First-principles data

Formula & Space group & System & Method & V/N [Å³ per atom] \\
\hline
eta-Hf3N2 & R-3m & +2% biaxial strain in the (0001) plane & DFT-r2SCAN & 14.2 \\
Ge₃Si₂ & R3m, No. 160 & - & GFN1-xTB (tight binding) & 23.3 \\